Calculated properties

| Compound | Space group | Case | Theory | Mean electron effective mass [electron masses] |
|---|---|---|---|---|
| O6RbScTi2 | No. 121 | under 2.5 GPa | PBEsol | 1.27 |
| CdMg2S3SeZn | No. 8 | (001) biaxial strain, ε = -1.2% | GLLB-SC | 0.24 |
| MgCdZn2O4 | R3m | - | PBEsol | 0.15 |
| O7Ta2Zn2 | No. 12 | - | PW91 | 1.23 |